[PBEsol on rescaled r2SCAN geometries] hexagonal Ru (space group P63/mmc), (0001) cleavage through a layer of interstitial H, 7.9 H per nm² or 1 per 2 primitive cells of the plane, neutral cell, cut between atomic planes 2.13 Å apart: change in relaxed work of separation per H atom (bulk-to-surface segregation energy, negative if embrittling) = -0.94 eV, change in relaxed work of separation ΔW_sep/W_sep,0 relative to the pure crystal = -19.5 %